WC predicts that the (100) surface of BaGa2Ge2 (space group I4/mmm) (13.4 Å film) has an electron work function of 3.8 eV.

MACE-MPA-0 (machine-learned potential) predicts that Ba3Fe2SnO9 (space group P-3m1) has a volume per atom of 14 Å3/atom.

SevenNet-l3i5 (machine-learned potential) predicts that the MgHfAs$_2$ (11-20) surface (space group R-3m) (5.7 Å film) has a surface energy per unit area of 1.0 J/m2.

r2SCAN+SOC gives HfPt$_3$Pd$_4$ (space group Immm) a calculated bandgap of 0.0 eV.

When YTiO3 (Pnma) is measured, the band gap is 1.0 eV (perovskite, Mott insulator). r2SCAN+D3(BJ) predicts that perovskite YTiO$_3$ has a calculated width of the largest electronic gap close to E$_F$ of 3.175 eV and a calculated electronic gap between occupied and empty levels of 0.131 eV.

HSE06 hybrid DFT gives In$_3$Ga$_3$PAs$_5$ (space group R3) a unit cell dimension a of 7.144 Å, a lattice parameter c of 20.48 Å, a calculated density of 5.279 g/cm3, an average nearest-neighbor distance ⟨d$_{NN}$⟩ of 2.495 Å and a mean interatomic distance between indium and its 4 nearest neighbouring atoms of 2.590 Å.

optB88-vdW predicts that the LaRhP (110) surface (space group I4$_1$md) (4.3 Å film) (remark: doubtful: it includes the strain energy of another functional's geometry) has a surface energy per unit area of 1.3 J/m2.

r2SCAN meta-GGA predicts that the CoNiCu$_4$ (11-20) surface (space group R-3m) (3.8 Å film) (remark: doubtful) has an electron work function of 4.5 eV.

HSE06 hybrid DFT predicts that a neutral Y vacancy in Mg3Y3PdAuCu (space group P3) (27-atom cell) (remark: doubtful: the average over energy may be far from the value at the Fermi level itself, and can even change the other way) has a DOS near E$_F$ (about ±0.4 eV) of 0.626 states/eV per atom.

MS-B86bl gives neutral Sn on the In site in Zr$_2$InSn (space group P4/mmm) (32-atom cell, from the pure elements) (remark: doubtful: it includes the strain energy of another functional's geometry) a ΔE$_f$ of -0.1 eV.

BEEF-vdW gives LaAuZn$_2$ (space group Cmcm) (remark: doubtful: it includes the strain energy of another functional's geometry) an enthalpy of formation of -0.5 eV atom⁻¹.

MACE-MPA-0 (machine-learned potential) predicts that a neutral vacancy on the Nb sublattice (site 2 of 2) in TaNb$_4$C$_5$ (space group R-3m) (40-atom cell, from the pure elements) has a ΔE$_f$ of 4.7 eV.

r2SCAN meta-GGA gives an As-for-S substitution (next to 3 Mo) in TaMoSSe$_3$ (space group P3m1) (1 in 6) (remark: doubtful: it includes the strain energy of another functional's geometry) an energy of substitution of 1.7 eV.

HSE12 predicts that the SrZrO$_3$ (010) surface (space group C2/c) (10.0 Å film) (remark: doubtful: it includes the strain energy of another functional's geometry) has a surface energy per unit area of 1.2 J/m2.

r2SCAN+D3(BJ) gives a Ga-for-Zn substitution in ZnC (space group P6$_3$/mmc) (25% Ga) a DOS near E$_F$ (about ±0.4 eV) of 0.149 states/eV per atom.

r2SCAN+D3(BJ) predicts that neutral interstitial Li in Ge$_2$VF$_8$ (space group C2/m) (33-atom cell) has a maximum atomic displacement in the host lattice of 0.876 Å.

PET-OMAD-S (machine-learned potential) predicts that Ge substituting for Ga (site 1 of 3) in Ca3Ga5 (space group P21/m) (1 in 20) has an energy of substitution of -0.4 eV.

MEAM (force field) gives the Ca$_4$Mg$_3$ (11-20) surface (space group R-3) (14.9 Å film) a surface energy per unit area of 0.6 J/m2.

SG4 predicts that NbNi$_5$ (space group F-43m) has a DOS near E$_F$ (about ±0.4 eV) of 0.985 states/eV per atom.

r2SCAN meta-GGA gives BaVNiAs2 (space group I-4m2) a unit cell dimension a of 4.016 Å, a lattice parameter c of 13.17 Å, a calculated density of 6.202 g/cm3, an average nearest-neighbor distance ⟨d$_{NN}$⟩ of 2.624 Å and a mean interatomic distance between arsenic and its 4 nearest neighbouring atoms of 2.420 Å.

r2SCAN meta-GGA gives the (0001) surface of CdSb2 (space group P-3m1) (11.0 Å film) a DOS near E$_F$ (about ±0.2 eV) of 0.599 states/eV per atom.

r2SCAN meta-GGA gives neutral Br on the Pb site (site 1 of 2) in CsNaPb$_2$Br$_6$ (space group R3) (40-atom cell, from the pure elements) (remark: doubtful) a ΔE$_f$ of 4.1 eV.

r2SCAN meta-GGA gives a neutral vacancy on the Zn sublattice (next to 1 Ir, 1 La and 12 Zn) in LaIrZn$_{11}$ (space group P-1) (26-atom cell) an average displacement of first-nearest-neighbor atoms away from the defect site of -0.023 Å and a maximum atomic displacement in the host lattice of 0.238 Å.

r2SCAN meta-GGA predicts that the Ta$_4$In (001) surface (space group I4/m) (3.5 Å film) has an electron work function of 3.5 eV.